## m-HfO2, boron in an interstitial position (B_i), total magnetic moment 0 μB for q = +1 and 1 μB for q = 0
r2SCAN results
remark: one charge is never the lowest (negative U); from an extrapolated curve; such barriers missed their lab check, and real ones can be far lower
classical barrier to electron trapping by the defect in charge state +1, from configuration-coordinate curves: 0.09 eV
Marcus barrier for electron capture in charge state +1: 0.11 eV

## diamond-cubic Ge in Fd-3m, No. 227, vacancy–vacancy complex (V_Ge–V_Ge), at the measured lattice, charge -3, spin 1/2, about C1 symmetry, nucleus: Ge with 3 Ge at 2.48 to 2.52 Å, 3.29 Å from the atom with the most spin
DD-PBE0 on HSE06 geometries results
remark: probably depends on the cell's size; sensitive to the k-mesh
site spin magnetisation (Voronoi-cell integration): 0.078 electrons

## MgO(100) (initially clean) + 5.7 HBr(ads) per nm², reaction HBr(g) → HBr(surface, split or whole), A = 1.41 nm² per surface cell
r2SCAN+rVV10 results
remark: not checked against measurements; a rebuilt layer, which a real surface needn't reach
mean reaction energy between zero coverage and this coverage: -1.38 eV
mean reaction energy between 2.8 nm⁻² and this coverage: -1.30 eV

## B-doped wurtzite GaN with B on 4.17% of cation sites, (0001) film, equibiaxial strain -1%, one SQS realization, cell contents Ga46B2N48
r2SCAN+rVV10 results
mass per unit volume: 6.210 g/cm3
effective polar phonon wavenumber perpendicular to c: 578 cm⁻¹
effective polar phonon frequency along c: 550 cm⁻¹